Within ωB97M-V//ωB97X-D3(BJ), the gas-phase dissociative electron attachment e⁻ + InMe2Ph → InMePh⁻ + CH3 (remark: not checked against measurements) is found to have a thermochemical reaction threshold ΔE(0 K) of 1.24 eV.
Within r²SCAN-D4//ωB97X-D3(BJ), the gas-phase dissociative ionization e⁻ + SiH2ClI → SiHClI⁺ + H + 2 e⁻ (remark: not checked against measurements) is found to have a thermochemical reaction threshold ΔE(0 K) of 11.25 eV.